Computed values

compound; symmetry; system; functional; result
beta-WSi₂; -; -; BLYP; calculated electronic gap between occupied and empty levels 0.033 eV
monoclinic MgCd₂ZnO₄; #8; neutral Zn vacancy (site 1 of 2), 32 atoms per supercell; MN15; "calculated electronic gap between occupied and empty levels 2.256 eV; total spin moment ms of the cell 2 μB; maximum local spin moment 0.719 μB"